{"formula": "orthorhombic NiTiSi", "sg": "Pnma", "case": "+2% (001) biaxial strain", "xc": "PET-OMAD-S (machine-learned potential)", "E_strained − E_unstrained [meV atom⁻¹]": 9.644, "mean biaxial stress (tension positive) [GPa]": 5.835}
{"formula": "WSeS", "case": "nanosheet, uniaxially strained by +2.25% along a shortest lattice vector, transverse dimensions unchanged", "xc": "HSE06@PBE", "theoretical minimum vertical band gap [eV]": 2.011}